First-principles data

With HSE06 hybrid DFT, we obtain for a neutral vacant Na site (16-fold site) in cubic Na10SrSn12 (I-43m, #217) (46-atom cell, μi = μi(pure element)) (remark: doubtful: it includes the strain energy of another functional's geometry) an E_form of 1.84 eV. Calculations on the (010) surface plane of monoclinic MnAlB (C2/m, #12) (d_slab = 5.8 Å) with DFT (PBEsol) yield a workfunction of 4.50 eV. With r2SCAN meta-GGA, we obtain for rhombohedral BaPt2In (R-3m, #166) a unit-cell parameter a of 4.663 Å, a unit cell dimension c of 16.54 Å, a ρ_calc of 10.28 g cm⁻³, a mean NN distance of 2.852 Å and a shortest nearest-neighbor distance of 2.731 Å. With DFT (PBEsol), we obtain for a Cd-on-Au substitution (next to 4 Ag, 2 Au and 6 Zn) in monoclinic Au5Ag2Zn5 (C2/m, #12) (1 in every 15 substituted) a ΔE_sub of 0.40 eV. Calculations on Ti substituting for V in Rb2VMnF6 (Fm-3m) (1 in 4) with r2SCAN meta-GGA yield a ΔE_sub of 0.13 eV. With DFT-LDA, we obtain for Nb2TaMo (Fm-3m) an electronic density of states near the Fermi level (within about 0.4 eV) of 1.086 states/eV per atom. Calculations on La substituting for Hf (site 2 of 2) in HfSnO4 (Pmmm) (1 in 4) with MACE-MPA-0 (machine-learned potential) yield a ΔE_sub of 3.51 eV. Calculations on the (11-20) surface of BaTlSb (P63mc) (9.7 Å film) with HSE06 hybrid DFT yield a theoretical minimum vertical band gap of 1.223 eV. Calculations on a Zn-on-Al substitution in johachidolite (CaAlB3O7) (1 in every 4 substituted) with PET-OMat-S+D3(BJ) (machine-learned potential) yield a ΔE_sub of 5.32 eV. With HSE06 hybrid DFT, we obtain for a Ga-on-In substitution (site 1 of 4) in a sheet of ordered InSe0.75S0.25 (doped with 12.5% gallium) an electron affinity of 4.18 eV. Calculations on trigonal CoAu2CuSn4 (P3m1, #156) with DFT (PBEsol) yield an electronic density of states near the Fermi level (within about 0.2 eV) of 0.436 states/eV per atom, a Hill shear modulus of 36.15 GPa, a Young's modulus (Voigt–Reuss–Hill average) of 97.21 GPa, an elastic stiffness constant C11 of 137.1 GPa, an elastic stiffness constant C12 of 90.96 GPa and an elastic stiffness constant C13 of 80.00 GPa. Calculations on a neutral vacant Cu site (next to 3 Al and 9 Cu) in rhombohedral PtCu3Al (R3m, #160) (35-atom supercell) with HSE06 hybrid DFT yield an electronic density of states near the Fermi level (within about 0.4 eV) of 0.323 states/eV per atom. With DFT (PBEsol), we obtain for a Sc-on-Ca substitution in orthorhombic CaVO3 (1 in every 8 substituted) an electronic density of states near the Fermi level (within about 0.4 eV) of 0.420 states/eV per atom, a spin polarisation of the electronic states near the Fermi level of -2.10 % and a maximum spin magnetic moment on a single atom of 0.426 Bohr magnetons. With HSE06 hybrid DFT, we obtain for orthorhombic Ti3W (Cmcm, #63) an electronic density of states near the Fermi level (within about 0.2 eV) of 0.969 states/eV per atom. With r2SCAN meta-GGA, we obtain for monoclinic BeHg2ZnSeTe3 (Pm, #6) an incompressibility of 48 GPa. Calculations on a sheet of ordered In0.875Ga0.125Se with DFT-LDA (remark: doubtful) yield an electron affinity of 4.70 eV. Calculations on a neutral O interstitial in Ca2Ag3Ga4Al (P-4m2) (30-atom cell) with DFT (PBEsol) yield an electronic density of states near the Fermi level (within about 0.4 eV) of 0.408 states/eV per atom. With PET-OMat-S+D3(BJ) (machine-learned potential), we obtain for TaRuFeAl (F-43m) a polycrystalline longitudinal elastic wave velocity vl of 6.103 km/s, a polycrystalline transverse sound velocity of 3.471 km/s and a Debye temperature derived from elastic moduli of 482.0 K. With r2SCAN meta-GGA, we obtain for a neutral vacant Si site (next to 2 Si, 4 Ta and 2 V) in monoclinic TiTa2VSi8 (C2, #5) (36-atom supercell) an electronic density of states near the Fermi level (within about 0.4 eV) of 0.373 states/eV per atom, a spin polarisation of the electronic states near the Fermi level of 4.34 %, a total spin moment per cell of 1.454 Bohr magnetons and a maximum spin magnetic moment on a single atom of 0.587 Bohr magnetons. With rMS-RPBEl, we obtain for a Pb-on-Au substitution in cubic Ca2AuAg (Fm-3m, #225) (1 in every 8 substituted) (remark: doubtful: it includes the strain energy of another functional's geometry) a ΔE_sub of 0.23 eV. With DFT (PBEsol), we obtain for a neutral La vacancy (14-fold site) in Mg3La4 (P2/m) (28-atom cell) an electronic density of states near the Fermi level (within about 0.4 eV) of 1.306 states/eV per atom. Calculations on V2RhPt3 (Pmm2) with DFT (PBEsol) (remark: without LO-TO splitting) yield an ω_max(Γ) of 244 cm-1. Calculations on the (010) surface plane of orthorhombic LaO2 (Amm2, #38) (d_slab = 3.7 Å) with DFT-LDA yield an ionization energy of 3.93 eV. With DFT (PBEsol), we obtain for the (100) surface plane of orthorhombic AgNi2GaF8 (Cmmm, #65) (d_slab = 10.0 Å) a specific surface energy of 0.46 J/m2. With DFT (PBEsol), we obtain for the (010) surface plane of monoclinic ScIn2GaN4 (C2/m, #12) (d_slab = 6.4 Å) an ionization energy of 4.67 eV. Calculations on tetragonal Sr2RuCuO6 (I4/m, #87) with DFT (PBEsol) yield a magnetic moment of 0.21 μB per atom. With r2SCAN meta-GGA, we obtain for the (110) surface of Pt4Ag (C2/m) (7.8 Å film) a mean NN distance of 2.659 Å, a distance between the top and bottom atomic planes of the slab of 6.752 Å and a shortest nearest-neighbor distance of 2.562 Å. Calculations on a neutral Ge-on-C antisite (site 1 of 2) in 4H-GeC (P63mc, #186) (carbon-rich, 32 atoms/cell) with SevenNet-l3i5 (machine-learned potential) yield an E_form of 1.19 eV. Calculations on Zr2N2O (I4/mmm) with SevenNet-0 (machine-learned potential) (remark: without LO-TO splitting) yield an ω_max(Γ) of 664 cm-1. Calculations on a sheet of Pt3Sn2SeS9 (Cm) (1 layer) with r2SCAN+D3(BJ) yield a cleaving energy of 0.35 J/m2. Calculations on a neutral vacant Nb site in tetragonal Nb2FeB2 (P4/mbm, #127) (30-atom cell, μi = μi(pure element)) with DFT (PBEsol) yield an E_form of 5.03 eV. Calculations on Cs2UBr6 (Fm-3m) with DFT (PBEsol) (remark: doubtful) yield an electronic density of states near the Fermi level (within about 0.4 eV) of 0.838 states/eV per atom and a spin polarisation of the electronic states near the Fermi level of 99.76 %.